Simulation summary

[strained cells' stresses (r2SCAN)] intermetallic BaSrHgSn in No. 216: longitudinal modulus, as AMSET was given it = 59 GPa